Simulation summary

Q: What does r2SCAN+SOC give for NaHgBiS4 (#82)?
A: The me* is 0.48 m0.